Crystal	Symmetry	Case	experiment	Theory	Remark	Result
LiIn	Pm-3m, no. 221	neutral V_{In} center, in the indium-rich limit, using a cell of 32 atoms	-	SCAN	doubtful: it includes the strain energy of another functional's geometry	formation energy 1.0 eV
(11-20) PbSn2Se3 surface	P-3m1, no. 164	t_film = 6.4 Å	-	DFT-PBEsol	-	surface energy 0.5 J/m²
MgCd2ZnTe4	I-4	-	-	MACE-MPA-0 (machine-learned potential)	-	bulk modulus 36 GPa
(10-10) NiAs-type SnCu surface	P6_3/mmc, no. 194	t_film = 14.1 Å	-	DFT-PBE	-	work function 4.2 eV
ZrAg5Sn2	Pmm2, no. 25	Cd_{Sn} center (site 1 of 2), substitution level 1/8	-	DFT (LDA)	-	density of states within about 0.4 eV of the Fermi level 0.435 states/eV per atom
Au5CuSn6	R-3, no. 148	-	-	r2SCAN+SOC	-	density of states within about 0.4 eV of the Fermi level 0.328 states/eV per atom
(010) PtPdSi2 surface	Pmn2_1, no. 31	t_film = 16.7 Å	-	DFT-PBE	-	surface energy 1.6 J/m²
Bi2Sb2S3Se3	Cm, no. 8	neutral Sb_{S} center (site 2 of 3), 30-atom supercell, elemental reference states	-	r2SCAN+rVV10	doubtful: it includes the strain energy of another functional's geometry	formation energy 1.2 eV
(110) IrNiCuAl3 surface	P4mm, no. 99	t_film = 6.3 Å	-	SevenNet-0 (machine-learned potential)	-	surface energy 1.3 J/m²
Nb2Al5Ga	C222, no. 21	-	-	DFT-PBE	-	formation energy -0.4 eV per atom
HfCl4	P2/c, no. 13	-	-	PBE+D3(BJ)	-	static dielectric constant 6
MgZn4O5	I-4, no. 82	-	-	DFT-PBEsol	-	lattice constant a 7.196 Å; lattice constant c 4.552 Å
(11-20) PbSnSSe surface	R3m, no. 160	t_film = 6.3 Å	-	DFT (LDA)	-	electron affinity 4.3 eV
BaSrLiReO6	F-43m	-	-	DFT-r2SCAN	-	mean electron effective mass 1.05 electron masses
Zr2CN	R-3m, no. 166	Si_{C} center, substitution level 1/8	-	DFT-r2SCAN	-	lattice constant a 3.325 Å; lattice constant c 32.52 Å; mean distance from the doped site to its 6 nearest neighbours 2.476 Å; change in volume per atom 2.992 %
Ge9Si	I-4m2, no. 119	P_{Ge} center (site 2 of 5), substitution level 1/27	-	DFT-r2SCAN	-	calculated widest gap near the Fermi level 0.505 eV; calculated gap between filled and empty levels 0.000 eV
CsCd4P3	R-3m, no. 166	-	-	DFT-HSE06	-	calculated band gap 0.6 eV
BaSrBi3Sb3	P-4m2, no. 115	-	-	DFT-r2SCAN	doubtful: it includes the strain energy of another functional's geometry	formation energy -0.4 eV per atom
(10-10) InN surface	-	t_film = 12.4 Å	bulk InN (P63mc): band gap = 0.7 eV (approximate)	WC	-	calculated smallest direct gap 0.208 eV
(11-20) IrAl3 surface	P6_3/mmc, no. 194	t_film = 4.3 Å	-	DFT (LDA)	-	work function 4.5 eV
CdZnTe2	R3m, no. 160	neutral Cd_{Te} center (next to 1 Cd and 3 Zn), 28-atom supercell, elemental reference states	-	PET-OMat-S (machine-learned potential)	-	formation energy 2.9 eV
Sr3ZrTi2O9	P-3m1, no. 164	neutral V_{Sr} center (site 2 of 2), 30-atom supercell, elemental reference states	-	DFT-PBE	-	formation energy 8.5 eV
TaWSi4	-	(010)-oriented film, ~8 Å slab cut parallel to {001} of the tetragonal parent structure, with Al occupying the outermost Si sites	-	DFT-PBE	doubtful	density of states within about 0.2 eV of the Fermi level 0.513 states/eV per atom
Co6Cu	R-3m, no. 166	-	-	SevenNet-l3i5 (machine-learned potential)	-	bulk modulus 156 GPa
Zr2NbMoN4	Pmm2, no. 25	Ta_{Nb} center, substitution level 1/4	-	DFT (LDA)	-	substitution energy 0.2 eV
(110) sphalerite-type CdSe surface	-	t_film = 10.8 Å	CdSe (wurtzite, P63mc): electron affinity = 4.95 eV (300 K)	DFT (LDA)	-	electron affinity 4.8 eV
Bi3SbSTe5	P1, no. 1	neutral V_{Te} center (site 5 of 5), 30-atom simulation cell	-	PBE+D3(BJ)	-	calculated widest gap near the Fermi level 0.248 eV; calculated gap between filled and empty levels 0.248 eV
GaF3	R-3c, no. 167	-	band gap = 9.8 eV	mBJ	-	calculated widest gap near the Fermi level 8.926 eV; calculated gap between filled and empty levels 8.926 eV
cubic Ag2O	Pn-3m	-	-	MACE-MPA-0 (machine-learned potential)	-	shear modulus (Hill average) 3.50 GPa; Young's modulus (Hill average) 10.31 GPa; elastic constant C11 65.05 GPa; elastic constant C12 58.58 GPa; elastic constant C44 3.69 GPa; Poisson's ratio (Hill average) 0.472
(100) PtNiGe surface	I-4m2, no. 119	t_film = 7.7 Å	-	DFT-PBE	-	work function 4.8 eV
orthorhombic CaTiO3	Pnma, no. 62	-	band gap = 3.5 eV (powder)	DFT-HSE06	-	calculated band gap 3.9 eV
(10-10) wurtzite CdS surface	P6_3mc, no. 186	t_film = 10.7 Å	bulk CdS (P63mc): band gap = 2.42 eV (bulk)	DFT (LDA)	-	calculated band gap 1.3 eV